With HSE, we obtain for a Co_Si center in sinoite (Si2N2O) (charge +1, spin 3, about C1 symmetry, nucleus: Si with 1 O at 1.61 Å and 3 N at 1.71 to 1.75 Å, 3.09 Å from the atom with the most spin) a N↑ − N↓ in the atom's Voronoi cell of 0.008 electrons, an integrated s spin density inside the atomic PAW sphere of -0.002 electrons, a p-orbital spin population in the atom's PAW sphere of -0.005 electrons and a d-orbital spin population in the atom's PAW sphere of 0.007 electrons.
Calculations on F on O's site next to N on O's site in hexagonal La2O3 [P-3m1] (charge -1, spin 1/2, on the O site with 6 La at a mean 2.73 Å and the O site with 4 La at a mean 2.39 Å, about Cs symmetry, nucleus: La with 7 O at 2.31 to 2.77 Å, 3.96 Å from the atom with the most spin) with DD-PBE0 on HSE06 geometries (remark: this charge is never the stable one; the defect's images may have set the spin's place) yield a N↑ − N↓ in the atom's Voronoi cell of 0.006 electrons.
With r2SCAN on HSE06 geometries, we obtain for the C_i–B_C pair in cubic diamond (C) (charge 0, spin 1/2, about Cs symmetry, nucleus: C with 4 C at 1.44 to 1.58 Å, 2.2 Å from the atom with the most spin, mean of 2 alike) a N↑ − N↓ in the atom's Voronoi cell of 0.048 electrons.
With PBEsol on HSE06 geometries, we obtain for the V_O–S_O pair in m-HfO2 (charge -1, spin 1/2, on the O site with 3 Hf at a mean 2.08 Å and the O site with 3 Hf at a mean 2.08 Å, about C1 symmetry, nucleus: Hf with 5 O at 2.12 to 2.37 Å and 1 S at 2.37 Å, with the most spin) (remark: this charge is never the stable one) a N↑ − N↓ in the atom's Voronoi cell of 0.326 electrons.
Calculations on the C_i–Sc_Si pair in 4H-SiC (4H polytype, charge 0, spin 1/2, on the quasi-cubic site of Si, about Cs symmetry, nucleus: Sc with 6 C at 2.09 to 2.61 Å, part of the defect, 2.34 Å from the atom with the most spin) with PBEsol on HSE06 geometries yield a N↑ − N↓ in the atom's Voronoi cell of 0.155 electrons.
With PBEsol on HSE06 geometries, we obtain for S on Si's site next to Sn on Si's site in diamond cubic Si [Fd-3m] (charge +1, spin 1/2, about C3v symmetry, nucleus: Si with 4 Si at 2.36 Å, 5.86 Å from the atom with the most spin, mean of 6 alike) (remark: probably depends on the cell's size) a N↑ − N↓ in the atom's Voronoi cell of 0.007 electrons.
With PBEsol on HSE06 geometries, we obtain for a Ti_Hf center in hafnon (HfSiO4) (charge -2, spin 1, about Cs symmetry, nucleus: Ti with 8 O at 2.12 to 2.71 Å, part of the defect and with the most spin) a N↑ − N↓ in the atom's Voronoi cell of 1.580 electrons.
Calculations on the V_Ga–Te_As pair in GaAs (charge -1, spin 1/2, about Cs symmetry, nucleus: Te with 3 Ga at 2.63 to 2.65 Å, part of the defect, 3.71 Å from the atom with the most spin) with PBEsol on HSE06 geometries (remark: sensitive to the k-mesh) yield a N↑ − N↓ in the atom's Voronoi cell of 0.010 electrons.